At the PBEsol level, yttrium palladium borocarbide (space group I4/mmm, tetragonal) shows a mean density of states in a window of roughly ±0.2 eV centred on EF of 0.430 states/eV per atom, a Drude ħω_p (rms average over x, y and z) of 5.050 eV, an in-plane Drude plasma frequency of 4.927 eV, a c-axis Drude plasma frequency of 5.289 eV, an orientationally averaged ρλ figure of merit of 10.40 10⁻¹⁶ Ω m² and a basal-plane ρλ of 10.79 10⁻¹⁶ Ω m².
At the PBEsol level, Ti₂WSi₂Ge₄ (space group C2, monoclinic) (under uniaxial strain of +2.4% in the [010] direction) shows a mean density of states in a window of roughly ±0.2 eV centred on EF of 0.311 states/eV per atom, a strain energy Es of 7.071 meV atom⁻¹ and a uniaxial stress (+ tensile, − compressive) of 6.300 GPa.
At the WC level, BaCoOSe (space group Cmcm, orthorhombic) shows a mean density of states in a window of roughly ±0.2 eV centred on EF of 0.561 states/eV per atom, a spin polarization around the Fermi energy of -70.89 % and a max. atomic spin moment ms of 2.117 Bohr magnetons.
At the WC level, PtPdSnSi (space group Pmc2₁, orthorhombic) (constrained to the PtPdGeSi lattice) shows a mean density of states in a window of roughly ±0.2 eV centred on EF of 0.204 states/eV per atom.
According to LDA, Co₆IrNi (space group P6̄m2, hexagonal) has a mean density of states in a window of roughly ±0.2 eV centred on EF of 1.060 states/eV per atom, a spin polarization around the Fermi energy of -14.33 % and a max. atomic spin moment ms of 1.562 Bohr magnetons.
According to PBE, MoRu3 (space group P63/mmc) (+3% biaxial strain in the (0001) plane) has a mean density of states in a window of roughly ±0.2 eV centred on EF of 1.030 states/eV per atom, a strain energy Es of 41.71 meV atom⁻¹ and a mean biaxial stress (tension positive) of 14.15 GPa.
According to LDA, ZrSeTe (space group P3m1, trigonal) has a mean density of states in a window of roughly ±0.2 eV centred on EF of 0.268 states/eV per atom, an average electron speed at the Fermi level of 4.258 10⁵ m/s, a Hill shear modulus of 25.68 GPa, a Hill-averaged Young's modulus of 62.58 GPa, a single-crystal elastic constant C11 of 92.70 GPa and a single-crystal elastic constant C12 of 20.41 GPa.
According to WC, HfNi₂Si₂ (space group I4/mmm, tetragonal) has a mean density of states in a window of roughly ±0.2 eV centred on EF of 0.530 states/eV per atom.
According to r2SCAN, HfTaAlC (space group P-3m1) has a mean density of states in a window of roughly ±0.2 eV centred on EF of 0.294 states/eV per atom.
According to PBEsol, ZrTi2VSi4 (space group Pmmm) (+4.5% shear strain between [100] and [010]) has a mean density of states in a window of roughly ±0.2 eV centred on EF of 0.576 states/eV per atom, a strain energy Es of 7.231 meV atom⁻¹ and a shear stress τ of 3.479 GPa.
According to PBEsol, ReSSe (space group P6̄m2, hexagonal) has a mean density of states in a window of roughly ±0.2 eV centred on EF of 0.862 states/eV per atom.
At the r2SCAN+rVV10 level, HfZrSe₃Te (space group P3m1, trigonal) (+0.5% biaxial strain parallel to (0001)) shows a mean density of states in a window of roughly ±0.2 eV centred on EF of 0.125 states/eV per atom.
According to LDA+SOC, sodium auride (space group Fd3̄m, cubic) (constrained to the NaIn lattice) has a mean density of states in a window of roughly ±0.2 eV centred on EF of 0.361 states/eV per atom.
According to PBE, LaInGa₂S₆ (space group P4/mmm, tetragonal) has a mean density of states in a window of roughly ±0.2 eV centred on EF of 0.714 states/eV per atom.
At the SCAN level, Sn₂Pb₃Si₃ (space group Pm, monoclinic) (-0.8% biaxial strain parallel to (001)) shows a mean density of states in a window of roughly ±0.2 eV centred on EF of 0.391 states/eV per atom.
According to PBEsol, Nb2TiVSi4 (space group Pmm2) (+2.4% uniaxial strain along [100], other dimensions held) has a mean density of states in a window of roughly ±0.2 eV centred on EF of 0.536 states/eV per atom, a strain energy Es of 5.877 meV atom⁻¹ and a uniaxial stress (+ tensile, − compressive) of 5.144 GPa.